wurtzite GaN (P63mc), As on N's site next to B on Ga's site, charge +2, C1 symmetry, local vibrational mode: the 5th highest of 8, mainly a stretch of As-B, in a phonon gap
functional: DFT (r2SCAN)
remark: its lab check passed, but had no case like this
wave number within the harmonic approximation: 467 1/cm
harmonic local-mode frequency with boron-10 substituted for the defect's boron-11 atom: 473 1/cm
ν̃_harm (¹⁴N → ¹⁵N at an N 1.54 Å from the defect B): 461 1/cm

rutile GeO2 (P42/mnm), Si on Ge's site next to interstitial H, charge +1, Cs symmetry, local vibrational mode: the 3rd highest of 4, a bend or wag of H across its bond to O
functional: DFT (r2SCAN)
wave number within the harmonic approximation: 960 1/cm
harmonic vibrational frequency with ¹⁸O substituted for ¹⁶O at an O site 0.99 Å from the defect H atom: 956 1/cm

zinc-blende CdTe (F-43m), P_Te–V_Te center, charge +1, Cs symmetry, local vibrational mode: the highest of 4 found about its light atoms, mainly a stretch of Cd-P
functional: DFT (r2SCAN)
wave number within the harmonic approximation: 335 1/cm
harmonic wavenumber for a supercell of 64 lattice sites with single-k-point sampling: 335 1/cm

hydroxylated m-HfO2(-111) with 2.3 terminal and 2.3 bridging OH groups per nm², band of the antisymmetric C-H stretch of CH3 bonded to C (2 modes per cell) at the reacting site after the step O-H* + Ru(EtCp)(dmpd) → O-Ru(EtCp)* + Hdmpd (dmpd = 2,4-dimethylpentadienyl), supercell cross-section 1.3 nm²
functional: DFT (PBEsol)
remark: such values missed their lab check in r2SCAN+rVV10; the product may have lower forms
intensity-weighted mean harmonic frequency: 3022 1/cm

uncovered (111) face of iridium, band of the antisymmetric C-H stretch of CH3 bonded to N (2 modes per cell) at the reacting site before the step NMe2* + H* → HNMe2 (earlier: HNMe2 dissociates at a bond to H), supercell cross-section 1.0 nm²
functional: DFT (PBEsol)
remark: such values missed their lab check in r2SCAN+rVV10
intensity-weighted mean harmonic frequency: 3000 1/cm

hydroxylated (101) face of α-cristobalite SiO2 with 4.9 OH nm⁻² present as single silanols, band of the Si-O stretch of OH bonded to Si (mixed with the bend of OH bonded to Si; motion of the slab's own bonds; the 3rd highest in wavenumber of 3 such; one mode per cell) at the reacting site after the step O-HfBr3* + H → O-HfBr2* + HBr (earlier: HfBr4 binds at O-H and loses Br as HBr), supercell cross-section 1.6 nm²
functional: DFT (PBEsol)
remark: such values missed their lab check in r2SCAN+rVV10; the product may have lower forms; less sure, as it couples to atoms that were held
wave number (harmonic): 858 1/cm

amorphous InGaZnO4 surface carrying 6.9 × 10¹⁴ OH/cm², band of the bend of OH bonded to Al and In (one mode per cell) at the reacting site before the step O-H* + O-AlMe2* → (O)2AlMe* + CH4 (earlier: AlMe3 monomer binds at O-H and loses Me as CH4), supercell cross-section 1.2 nm²
functional: r2SCAN+rVV10
remark: such values missed their lab check in r2SCAN+rVV10; one small patch, and a learned potential made the glass; noisy force constants
wave number (harmonic): 814 1/cm

ordered Hf0.5Zr0.5O2 (Pc), W_Hf–H_i center, polar orthorhombic phase, Hf and Zr in alternate (001) planes, charge -2, C1 symmetry, local vibrational mode: the highest of 3, mainly a stretch of W-H
functional: HSE06 at r2SCAN's lattice
wave number within the harmonic approximation: 1956 1/cm

uncovered (0001) face of ruthenium, band of the O-C stretch of CH3 bonded to O (one mode per cell) at the reacting site before the step OMe* + H* → MeOH (earlier: MeOH dissociates at a bond to H), supercell cross-section 1.0 nm²
functional: rev-vdW-DF2
remark: such values missed their lab check in r2SCAN+rVV10
wave number (harmonic): 975 1/cm

wurtzite ZnO, S_O–V_Zn center, charge -2, Cs symmetry, local vibrational mode: the 2nd highest of 4 found about its light atoms, in a phonon gap
functional: PBEsol at r2SCAN's lattice
remark: its lab check passed, but had no case like this
wave number within the harmonic approximation: 334 1/cm

bixbyite In2O3 (Ia-3), Li_In, charge 0, C2 symmetry, local vibrational mode: the 2nd highest of 3, in a phonon gap
functional: DFT (r2SCAN)
remark: its lab check passed, but had no case like this; less sure, as it changed much in a smaller cell
wave number within the harmonic approximation: 282 1/cm

uncovered (110) face of molybdenum, band of the symmetric Mo-F stretch of F bonded to three Mo (2 modes per cell) at the reacting site after the step WF5* → WF4* + F* (earlier: WF6 dissociates at its bond to F), supercell cross-section 1.1 nm²
functional: r2SCAN+rVV10
remark: such values missed their lab check in r2SCAN+rVV10; other bonds also changed, which the equation doesn't show; the product may have lower forms
intensity-weighted mean harmonic frequency: 412 1/cm

adsorbate-free monoclinic ZrO2(-111), band of the symmetric N-C stretch of CH3 bonded to N (one mode per cell) at the reacting site after the step SiMe3(NMe2) → SiMe3* + NMe2*, supercell cross-section 1.3 nm²
functional: r2SCAN+rVV10
remark: such values missed their lab check in r2SCAN+rVV10; the product may have lower forms
wave number (harmonic): 884 1/cm
harmonic frequency of the deuterated isotopologue (D replacing H): 793 1/cm

2H-WS2 (P63/mmc), N_S–Ta_W center, 2H polytype, at the measured lattice, charge -1, Cs symmetry, local vibrational mode: the 2nd highest of 4, mainly a stretch of Ta-N
functional: hybrid DFT (HSE06)
wave number within the harmonic approximation: 613 1/cm

uncovered (111) face of rhodium, band of the antisymmetric B-F stretch of F bonded to B (one mode per cell) at the reacting site before the step F* + BF2* → BF3 (earlier: BF3 dissociates at its bond to F), supercell cross-section 1.0 nm²
functional: r2SCAN+rVV10
remark: such values missed their lab check in r2SCAN+rVV10
wave number (harmonic): 1183 1/cm

hydrogen-terminated Si0.5Ge0.5(100) (2×1 reconstruction, one hydrogen atom at each end of every dimer), band of the N-C stretch of CH2 bonded to C and N (mixed with the C-C stretch of CH3 bonded to C; the lower in wavenumber of 2 such; one mode per cell) at the reacting site after the step Si-H* + Hf(NEtMe)4 → Si-Hf(NEtMe)3* + HNEtMe, supercell cross-section 1.2 nm²
functional: DFT (PBEsol)
remark: one random arrangement of the alloy; the product may have lower forms
wave number (harmonic): 871 1/cm

bare Si(001) slab with the (2×1) reconstruction, band of the Si-Ge stretch of GeH2 bonded to C and Si (mixed with the motion of the slab's own bonds; rock of GeH2 bonded to C and Si; one mode per cell) at the reacting site after the step GeH3CH3(g) → GeH2CH3* + H* (at the two atoms of one dimer (bare Si and bare Si)), supercell cross-section 2.4 nm²
functional: DFT (PBEsol)
remark: the product may have lower forms; less sure, as it couples to atoms that were held
wave number (harmonic): 392 1/cm

rock-salt MgO, B_Mg–Sc_Mg center, charge 0, C1 symmetry, local vibrational mode: the 2nd highest of 2, an asymmetric O-B-O stretch
functional: RPBE at r2SCAN's lattice
remark: its lab check passed, but had no case like this
wave number within the harmonic approximation: 746 1/cm

diamond-cubic Ge (Fd-3m), Al on Ge's site next to interstitial Li, at the measured lattice, charge 0, C3v symmetry, local vibrational mode: the 4th highest of 4, shared by the defect's Al and Li
functional: DFT (r2SCAN)
wave number within the harmonic approximation: 334 1/cm
harmonic frequency with ⁶Li replacing ⁷Li at the defect's Li site: 349 1/cm

diamond (C), As_C–C_i center, charge +2, C1 but nearly Cs symmetry, local vibrational mode: the 2nd highest of 3 found about its light atoms
functional: DFT (r2SCAN)
wave number within the harmonic approximation: 1649 1/cm
harmonic LVM frequency (defect carbon as ¹³C instead of ¹²C): 1619 1/cm
harmonic wavenumber for ¹²C → ¹³C substitution at a site 1.35 Å from the C atom of the defect: 1631 1/cm

4H-SiC, S_C–Si_C center, 4H polytype, charge +2, C1 symmetry, local vibrational mode: the 2nd highest of 3, in a phonon gap
functional: HSE06 at r2SCAN's lattice
remark: its lab check passed, but had no case like this
wave number within the harmonic approximation: 684 1/cm

uncovered (111) face of aluminum, loss peak (mostly the symmetric C-H stretch of CH3 bonded to Si) in the infrared difference spectrum (after less before, reacting groups only, field normal to the surface, 20 cm-1 line width) of the step SiMe3* → SiMe2* + Me* (earlier: SiMe3(NMe2) dissociates at its bond to NMe2), supercell cross-section 1.1 nm²
functional: r2SCAN+rVV10
remark: such values missed their lab check in r2SCAN+rVV10; the product may have lower forms
wave number (harmonic): 3006 1/cm

β-Si3N4(0001) with 6.0 NH2 and 6.0 NH per nm², band of the antisymmetric N-H stretch of NH2 bonded to Si (one mode per cell) at the reacting site after the step N-H* + HfI4 → N-HfI3* + HI, 1.5 nm² cell
functional: DFT (PBEsol)
remark: such values missed their lab check in r2SCAN+rVV10; the product may have lower forms
wave number (harmonic): 3507 1/cm

zinc-blende GaSb (F-43m), vacancy of Ga next to interstitial H, charge -2, C3v symmetry, local vibrational mode: the highest of 2, mainly a stretch of Sb-H
functional: DFT (r2SCAN)
wave number within the harmonic approximation: 1913 1/cm
harmonic wavenumber for a supercell of 64 lattice sites with single-k-point sampling: 1868 1/cm
harmonic frequency with the defect's H replaced by D: 1359 1/cm